NbGa2Al [I4/mmm], (110) surface by r2SCAN -> surface energy γ 1.60 J/m²
Sn7O8 [P21/c] by r2SCAN -> crystallographic density Dx 5.94 g/cm³, cohesive energy 4.49 eV/atom
LuAg3Hg2 [P-62m] by r2SCAN -> atomic volume 20.0 Å³/atom
Hf4Tl3C2 [P-6m2] by r2SCAN -> crystallographic density Dx 13.18 g/cm³, energy above the convex hull of competing phases 50 meV atom⁻¹, cohesive energy 5.81 eV/atom, electronic DOS g(EF) 0.28 per eV per atom
ScRh2Sb [I4/mmm] by r2SCAN -> calculated E_gap 0.00 eV
α-ZrSi, (210) surface by PBEsol -> surface energy γ 1.75 J/m²
Be7C2N2 [Fd-3m] by HSE06 -> calculated E_gap 2.30 eV
KNaLiTlF6 [P21] by HSE06 -> calculated E_gap 5.51 eV
PtSc2Te2 [P-3m1] by r2SCAN -> crystallographic density Dx 6.33 g/cm³, cohesive energy 4.69 eV/atom, electronic DOS g(EF) 0.224 per eV per atom
Ta2BeSi2 [P4/mbm] by r2SCAN -> heat of formation -0.21 eV/atom
ZnGa3TiN5 [P1] by r²SCANh -> calculated direct band gap 3.55 eV, crystallographic density Dx 5.65 g/cm³, energy above the convex hull of competing phases 48 meV atom⁻¹
Cs4Ca3I10 [I4/mmm] by r²SCAN+rVV10 -> atomic volume 47.2 Å³/atom
PrNiGe3 [Cmmm] by r2SCAN (remark: 4f moments left out) -> net spin moment 0.00 μ_B/atom
LiNbO2 [P63/mmc] by r2SCAN -> electronic contribution to the dielectric constant from r2SCAN 8.26
RhPO4 [Pnma] by r2SCAN -> bulk modulus 109 GPa
LiLu2CuSe4 [Pmc21] by r2SCAN -> atomic volume 22.9 Å³/atom